First-principles data

When gaseous SnHEt (name: ethylhydridotin) is calculated with B2GP-PLYP-D3(BJ)//ωB97X-D3(BJ) (remark: not checked against measurements), the VIE is 8.20 eV, the IP_ad is 7.84 eV, the EA_v is 0.86 eV, the adiabatic electron affinity (AEA) is 0.94 eV and the vertical photodetachment energy of the anion is 0.95 eV.
When gaseous Hf(OtBu)2 (name: bis(tert-butoxo)hafnium) is calculated with r2SCAN-D4//ωB97X-D3(BJ) (remark: not checked against measurements), the VIE is 5.97 eV, the IP_ad is 5.48 eV, the adiabatic electron affinity (AEA) is 0.48 eV and the vertical photodetachment energy of the anion is 0.84 eV.
We ran PBE0-D3(BJ)//ωB97X-D3(BJ) on gaseous Fe(CO)3(NCMe) (name: (acetonitrile)tricarbonyliron) (remark: not checked against measurements) and found that its VIE is 6.85 eV, its EA_v is 0.42 eV, its adiabatic electron affinity (AEA) is 0.87 eV and its vertical photodetachment energy of the anion is 1.25 eV.
We ran CCSD(T)//ωB97X-D3(BJ) on gaseous CoS2 (name: cobalt disulfide) (remark: not checked against measurements; a ground state's spin is unsure) and found that its VIE is 9.14 eV, its adiabatic ionization energy (rearranged cation) is 7.16 eV, its EA_v is 3.56 eV, its adiabatic electron affinity (AEA) is 3.64 eV and its vertical photodetachment energy of the anion is 3.68 eV.